crystal & space group & method & result \\
\hline
tetragonal LaBiOS$_{2}$ & - & r2SCAN shifted to the HSE06 gap with spin–orbit coupling & refractive index at long wavelengths 3.79; electronic permittivity 14.3; refractive index at 589 nm 3.73; birefringence at long wavelengths 1.402; birefringence at 589 nm 0.937; onset of direct absorption at 1 per μm 0.69 eV \\
Li2La2Rh4B & I4/mmm & r2SCAN & permittivity at 633 nm (ε1) 6.3; permittivity at 633 nm (ε2) 20 \\
barium zinc selenide (BaZnSe$_{2}$) & Pnma & HSE06 & theoretical least direct gap 2.77 eV; theoretical band gap with spin-orbit coupling 2.68 eV \\
intermetallic La$_{12}$In$_{3}$Ga & P4/mmm & r2SCAN & resistivity times mean free path along worst axis 18.7 ×10⁻¹⁶ Ω m²; spin polarisation of current -5 % \\
cobalt platinum germanide (CoPtGe$_{4}$) & R$\bar{3}$m & r2SCAN & interband ε2 (0.5 eV) 54; interband ε2 (0.75 eV) 48; interband ε2 (1 eV) 37; interband ε2 (1.25 eV) 27; interband ε2 (1.5 eV) 22; interband ε2 (2 eV) 20 \\
Cs3 La3 Te8 U1 & R-3m, rhombohedral & r2SCAN+rVV10 & volume 45 Å³/atom \\
intermetallic Mg$_{6}$PtZn & I4/mmm & r2SCAN & width of hyperbolic range 0.00 eV; mean interband ε2 from 800 to 2500 nm 49 \\
barium silver tantalum oxide (Ba$_{2}$AgTaO$_{6}$) & Fm$\bar{3}$m & r2SCAN & formation energy -2.5 eV/atom \\